Calculated properties

- cyclo[CH(SiCl2)CHCHCHCH] adsorbed on Si-terminated PtSi(011) (axes b < a < c): rev-vdW-DF2 shortest Si–Pt bond length between adsorbate and surface 2.39 Å, shortest C–Si bond length between adsorbate and surface 1.97 Å, chlorine–silicon bond length in the adsorbate 2.09 Å, silicon–carbon bond length in the adsorbate 1.87 Å, max. C-C bond length (adsorbate) 1.56 Å
- SiH(CH3)2/Pt(111): rev-vdW-DF2 (remark: some starts fell apart, so it may be short-lived) shortest Si–Pt bond length between adsorbate and surface 2.36 Å, carbon–silicon bond length in the adsorbate 1.88 Å, silicon–hydrogen bond length in the adsorbate 1.50 Å